Calculated properties

At the r²SCAN level, Sr2ScTiO6 [C2/m] shows a magnetic polarization J of 0.091 T and a degree of spin polarisation at the Fermi energy of -98 %.
According to r²SCAN, Y4RuZn3 [P4/mmm] has a ρ × λ (worst axis) of 17.1 ×10⁻¹⁶ Ω m².